Simulation summary

Ca3Mg3In2Ga (P-62m, no. 189)
functional: HSE06
remark: without LO-TO splitting
highest Γ-point phonon frequency: 209 cm-1